crystal, symmetry, theory, formation energy per atom [eV atom⁻¹]
TiNb₂CN₂, No. 107, PET-OMAD-S (machine-learned potential), -1.26